First-principles data

Lu2RuAgC (P4/mmm); vdW-DF2; bulk modulus B: 105 GPa
TiRuFeGe (F-43m); PET-OMat-S (machine-learned potential); bulk modulus B: 216 GPa
zinc-blende GaP (F-43m); AFQMC; bulk modulus B: 96 GPa [expt.: bulk modulus = 88.7 GPa (zincblende)]
MgSc2O (R-3m); PBEsol; bulk modulus B: 80 GPa
Cd5AuAg2 (Immm); PBEsol; bulk modulus B: 93 GPa
Ga2Al2P3Sb (R3m); PBEsol; bulk modulus B: 72 GPa
Al4SiGe3P4 (Cm); HSE06; bulk modulus B: 85 GPa
Zr2VCN2 (Cm); PBEsol; bulk modulus B: 235 GPa
Mg2Cd2HgS5 (Imm2); PBEsol; bulk modulus B: 59 GPa
RbLi2ScSb2 (P-3m1); PBEsol; bulk modulus B: 29 GPa
Sc2O2S (P-3m1); PBEsol; bulk modulus B: 149 GPa
TaZrN2 (P-62m); PET-OMAD-S (machine-learned potential); bulk modulus B: 273 GPa
RbScO2 (I-42d); PBEsol; bulk modulus B: 49 GPa
MgCo3Al2 (P4/mmm); PBEsol; bulk modulus B: 153 GPa
K2MgCdSb2 (P-4m2); PET-OMAD-S (machine-learned potential); bulk modulus B: 23 GPa
CaLa2Al2 (Cmmm); PET-MAD-S 1.6 (machine-learned potential); bulk modulus B: 29 GPa
Sn2SiGe3 (P3m1); PBEsol; bulk modulus B: 59 GPa
HfCo3B (Pm-3m); HSE06; bulk modulus B: 245 GPa
LiBaScP2 (I-4m2); PBEsol; bulk modulus B: 49 GPa
La2C2P4ClF (Pm); PBEsol; bulk modulus B: 36 GPa
In2AlP2As (P3m1); PBEsol; bulk modulus B: 69 GPa
Na4Br3I (Pm-3m); SG4; bulk modulus B: 18 GPa
Ti6AgSn2 (P-62m); PBEsol; bulk modulus B: 123 GPa
Ba2SrCaTe4 (P2/m); PBEsol; bulk modulus B: 35 GPa